DFT results

When the 12 O atoms (those within 4 Å of the defect) at an O vacancy (charge +2; the missing O was bonded to 3 In and 1 Ga; nearest metals Ga at 2.1 Å, In at 2.3 Å, In at 2.4 Å, In at 2.5 Å and Zn at 3.1 Å) in amorphous InGaZnO4 (a-InGaZnO4) is calculated with r2SCAN (remark: not checked against measurements; a learned potential made the glass; includes a lasting rearrangement of the glass; without the cell's charged background, about 0.2 eV higher per unit of positive charge), the average defect-induced change in the initial-state O 1s binding energy of the same atoms is 0.27 eV. When the 13 non-hydroxyl O atoms (those within 4 Å of the defect) at interstitial H (charge +1; as a hydroxyl; nearest metals Zn at 2.3 Å, Zn at 2.5 Å, In at 2.7 Å, Ga at 2.9 Å and Ga at 3.0 Å) in amorphous multicomponent oxide with In, Ga and Zn cations in a mole ratio of 2:2:1 is calculated with r2SCAN (remark: not checked against measurements; a learned potential made the glass; includes a lasting rearrangement of the glass; without the cell's charged background, about 0.2 eV higher per unit of positive charge), the average defect-induced change in the initial-state O 1s binding energy of the same atoms is 0.19 eV.